First-principles data

formula & system & method & remark & Ru 3d5/2 core-electron binding energy (CEBE) from E$_{F}$ on a scale anchored to one measured line [eV] & Ru 3d5/2 chemical shift referenced to the substrate's own Ru 3d5/2 line [eV] \\
\hline
Ru(0001) with one hcp-bound O atom per four top-layer Ru atoms (2×2 periodicity) & surface Ru atom (bonded to 9 Ru, and to N of the adsorbate; 1.1 Å below the adsorbate-free surface's top heavy atom) beside intact adsorbed SiH3(NMe2), adsorption density 0.99 nm⁻² & PBEsol ΔSCF on r2SCAN+rVV10 geometries & its lab check passed, but had no case like this; at best metastable, as a reacted form is lower & 279.68 & -0.31 \\